First-principles data

When a Bi_Sb center in Cu1 Mg1 Sb1 (Pnma) (1 in 16) is calculated with r2SCAN+D3(BJ)-ATM+SOC, the DOS within ~0.4 eV of EF is 0.115 states/eV per atom.